Formula; Theory; Remark; Energy of the quartet relative to the doublet [kJ/mol]
gaseous Ru(CH3O)2F3; r²SCAN-D4//ωB97X-D3(BJ); a ground state's spin is unsure; -17.1
gaseous Rh(CH3O)F5; PBE0-D3(BJ)//ωB97X-D3(BJ); "spin-contaminated; a ground state's spin is unsure"; -4.7